With r2SCAN+rVV10, we obtain for monoclinic C8H10I2 (No. 15) a m*_DOS (electrons) of 2.1 m_e, an effective conduction band density of states (300 K) of 7.6e+19 per cm³, an energy difference between the first and second conduction bands of 0.19 eV, an effective mass of a hole (m*h) of 4.0 m_e, a valence band DOS mass of 6.3 m_e and a valence-band effective DOS at 300 K of 4e+20 per cm³.
Calculations on monoclinic ThCN (No. 12) with DFT (r2SCAN) yield a m*_DOS (electrons) of 5.4 m_e, an effective conduction band density of states (300 K) of 3.2e+20 per cm³, an energy difference between the first and second conduction bands of 0.59 eV, an effective mass of a hole (m*h) of 1.0 m_e, a valence band DOS mass of 3.5 m_e and a valence-band effective DOS at 300 K of 1.7e+20 per cm³.
Calculations on monoclinic Ca6PoSe5 (No. 12) with r2SCAN+rVV10 yield a m*_DOS (electrons) of 1.0 m_e, an effective conduction band density of states (300 K) of 2.5e+19 per cm³, an energy difference between the first and second conduction bands of 0.60 eV, an effective mass of a hole (m*h) of 0.67 m_e, a valence band DOS mass of 0.72 m_e and a valence-band effective DOS at 300 K of 1.5e+19 per cm³.
With r2SCAN+rVV10, we obtain for Yb(IO3)3·2H2O (P-1) a m*_DOS (electrons) of 20 m_e, an effective conduction band density of states (300 K) of 2.3e+21 per cm³, an energy difference from the first conduction band to the next with the same spin of 0.01 eV, an energy distance to the bottom of the conduction band of opposite spin of 3.05 eV, an effective mass of a hole (m*h) of 11 m_e and an in-plane hole mass of 10 m_e.
Calculations on trigonal CsSrUCl6 (No. 163) with r2SCAN+U yield a m*_DOS (electrons) of 11 m_e, an effective conduction band density of states (300 K) of 9.3e+20 per cm³, an energy difference from the first conduction band to the next with the same spin of 0.00 eV, an energy distance to the bottom of the conduction band of opposite spin of 0.31 eV, a valence band DOS mass of 34 m_e and a valence-band effective DOS at 300 K of 5e+21 per cm³.
With r2SCAN+rVV10, we obtain for rhombohedral TlDyIn2Cl6 (No. 146) a m*_DOS (electrons) of 3.8 m_e, an effective conduction band density of states (300 K) of 1.9e+20 per cm³, an energy difference between the first and second conduction bands of 0.45 eV, an effective mass of a hole (m*h) of 3.0 m_e, a valence band DOS mass of 2.8 m_e and a valence-band effective DOS at 300 K of 1.2e+20 per cm³.
Calculations on monoclinic K2GeTeS2 (No. 12) with r2SCAN+rVV10 yield a m*_DOS (electrons) of 0.95 m_e, an effective conduction band density of states (300 K) of 2.3e+19 per cm³, an energy difference between the first and second conduction bands of 0.80 eV, an effective mass of a hole (m*h) of 1.2 m_e, a valence band DOS mass of 1.2 m_e and a valence-band effective DOS at 300 K of 3.2e+19 per cm³.
With r2SCAN+rVV10, we obtain for triclinic C8H16CuN8Ni (No. 2) a m*_DOS (electrons) of 9.4 m_e, an effective conduction band density of states (300 K) of 7.2e+20 per cm³, an energy difference from the first conduction band to the next with the same spin of 0.67 eV, an energy distance to the bottom of the conduction band of opposite spin of 0.72 eV, an effective mass of a hole (m*h) of 29 m_e and a valence band DOS mass of 12 m_e.
Calculations on tetragonal RbYTe4 (No. 125) with r2SCAN+rVV10 yield a m*_DOS (electrons) of 2.6 m_e, an effective conduction band density of states (300 K) of 1.1e+20 per cm³, an energy difference between the first and second conduction bands of 0.18 eV, an effective mass of a hole (m*h) of 0.39 m_e, a valence band DOS mass of 0.88 m_e and a valence-band effective DOS at 300 K of 2.1e+19 per cm³.
Calculations on tetragonal NaAcTc2O8 (No. 82) with DFT (r2SCAN) yield a m*_DOS (electrons) of 2.0 m_e, an effective conduction band density of states (300 K) of 6.9e+19 per cm³, an energy difference from the first conduction band to the next with the same spin of 0.35 eV, an energy distance to the bottom of the conduction band of opposite spin of 0.07 eV, an effective mass of a hole (m*h) of 13 m_e and a valence band DOS mass of 12 m_e.
Calculations on orthorhombic Li2O (No. 62) with DFT (r2SCAN) yield a m*_DOS (electrons) of 0.81 m_e, an effective conduction band density of states (300 K) of 1.8e+19 per cm³, an energy difference between the first and second conduction bands of 1.19 eV, an effective mass of a hole (m*h) of 2.1 m_e, a valence band DOS mass of 3.3 m_e and a valence-band effective DOS at 300 K of 1.5e+20 per cm³.
With r2SCAN+rVV10, we obtain for monoclinic Rb3Bi2NpS6 (No. 12) a m*_DOS (electrons) of 1.2 m_e, an effective conduction band density of states (300 K) of 3.5e+19 per cm³, an energy difference from the first conduction band to the next with the same spin of 0.43 eV, an effective mass of a hole (m*h) of 43 m_e, a valence band DOS mass of 12 m_e and a valence-band effective DOS at 300 K of 1e+21 per cm³.